Computed values

When trigonal Ba2SrTi3O9 (P3m1) is calculated with DFT (PBEsol) (remark: doubtful: it includes the strain energy of another functional's geometry), the alloy formation enthalpy from the R3m parent compounds BaTiO3 and SrTiO3 is 4.464 meV/atom.